Simulation summary

Crystal & Symmetry & Theory & Result & experiment \\
\hline
Mg2B2O & R-3m & DFT-LDA & bulk modulus 161 GPa & - \\
zinc aluminum telluride(101̄) slab & Pc & r2SCAN meta-GGA & surface energy 0.38 J/m2 & - \\
Dy₂Ni₂Pb & P4/mbm & GGA-PBEsol & volume 19.5 Å³/atom & - \\
AgAl₂O₄Pd & R3̄m & r2SCAN meta-GGA & volume 10.7 Å³/atom & - \\
AlAs₄Ca₄Li & P2₁ & r2SCAN meta-GGA & net magnetic moment 0.00 μB/atom & - \\
ordered Cs₀.₅Rb₀.₅Pb & I4₁/acd & an optimally tuned hybrid (PBE-based) & tuned share of exact exchange at short range 23.8 %; spread of the Wannier function that it's tuned on 8.65 Å² & - \\
potassium aurate(III) & Cmce & r2SCAN meta-GGA & density 6.75 g/cm³; energy above competing phases -122 meV/atom; cohesive energy 3.41 eV/atom & KAuO2 (Pmmm): density = 7.06 g/cm³ (X-ray powder diffraction) \\
Mg₄S₆Si & Cc & HSE06 hybrid DFT & calculated band gap 3.81 eV & - \\